Calculated properties

Crystal	Symmetry	System	experiment	Method	Result
CaRhFeP2	I-4m2, No. 119	-	-	TM	average DOS within approximately ±0.2 eV of the Fermi level 0.421 states/eV per atom
Sr2Rh4NiBi3	P-4m2, No. 115	-	-	DFT (PBEsol)	average DOS within approximately ±0.2 eV of the Fermi level 0.775 states/eV per atom; spin polarisation near the Fermi level -13.69 %; largest local spin magnetic moment μ_spin 0.397 Bohr magnetons
CdAg3	Cmcm	-	-	r2SCAN+D3(BJ)	average DOS within approximately ±0.2 eV of the Fermi level 0.225 states/eV per atom
TaMo2Te6	P-6m2, No. 187	-	-	rev-vdW-DF2	average DOS within approximately ±0.2 eV of the Fermi level 0.381 states/eV per atom
MnPd2Sn	Fm-3m	-	ordered moment 4.2 μB (for Mn)	AM05	average DOS within approximately ±0.2 eV of the Fermi level 0.454 states/eV per atom; mean magnitude of the group velocity on the Fermi surface 6.653 10⁵ m/s; spin polarisation near the Fermi level -16.44 %; largest local spin magnetic moment μ_spin 4.064 Bohr magnetons
Pt3Si	C2/m	-1.5% biaxial strain in the (001) plane	-	hybrid DFT (HSE06)	average DOS within approximately ±0.2 eV of the Fermi level 0.140 states/eV per atom
ZrAg3S4	P-43m	-	-	DFT (r2SCAN)	average DOS within approximately ±0.2 eV of the Fermi level 0.816 states/eV per atom; VRH shear modulus G 9.20 GPa; polycrystalline Young's modulus (Hill) 24.55 GPa; elastic stiffness constant C11 54.07 GPa; elastic stiffness constant C12 9.98 GPa; elastic stiffness constant C44 4.65 GPa
Pt7AuSn	Imm2, No. 44	-	-	DFT (PBEsol)	average DOS within approximately ±0.2 eV of the Fermi level 0.911 states/eV per atom